{"compound": "dissociative electron attachment to gas-phase IrO2I yielding O⁻ and IrOI", "method": "B2GP-PLYP-D3(BJ)//ωB97X-D3(BJ)", "remark": "not checked against measurements; includes a large, rough spin-orbit shift; a ground state's spin is unsure", "thermodynamic threshold (T = 0 K) [eV]": 4.26}
{"compound": "gas-phase ion-pair formation e⁻ + SiMeBr3 → SiMeBr2⁺ + Br⁻ + e⁻", "method": "PBE0-D3(BJ)//ωB97X-D3(BJ)", "remark": "not checked against measurements", "thermodynamic threshold (T = 0 K) [eV]": 7.82}
{"compound": "the gas-phase dissociative electron attachment e⁻ + HfF(OH)2 → Hf(OH)2 + F⁻", "method": "B2GP-PLYP-D3(BJ)//ωB97X-D3(BJ)", "remark": "not checked against measurements", "thermodynamic threshold (T = 0 K) [eV]": 3.31}
{"compound": "the gas-phase ion-pair formation e⁻ + AlOF2 → AlF2⁺ + O⁻ + e⁻", "method": "r²SCAN-D4//ωB97X-D3(BJ)", "remark": "not checked against measurements", "thermodynamic threshold (T = 0 K) [eV]": 11.87}
{"compound": "gas-phase electron-impact dissociative ionization e + TiCl(NH2) → TiCl⁺ + NH2 + 2e", "method": "r²SCAN-D4//ωB97X-D3(BJ)", "remark": "not checked against measurements", "thermodynamic threshold (T = 0 K) [eV]": 11.11}
{"compound": "gas-phase ion-pair formation e⁻ + Zn(OiPr)2 → Zn(OiPr)⁻ + OiPr⁺ (rearranged) + e⁻", "method": "r²SCAN-D4//ωB97X-D3(BJ)", "remark": "not checked against measurements", "thermodynamic threshold (T = 0 K) [eV]": 7.55}
{"compound": "gas-phase negative ion formation via e⁻ + TaI4 → TaI3⁻ + I", "method": "CCSD(T)//ωB97X-D3(BJ)", "remark": "not checked against measurements", "thermodynamic threshold (T = 0 K) [eV]": 1.11}
{"compound": "the gas-phase dissociative electron attachment e⁻ + SiH3CH2SiH2Me → SiH2Me + CH2SiH3⁻", "system": "parent molecule: 1,3-disilabutane", "method": "PBE0-D3(BJ)//ωB97X-D3(BJ)", "remark": "not checked against measurements", "thermodynamic threshold (T = 0 K) [eV]": 2.75}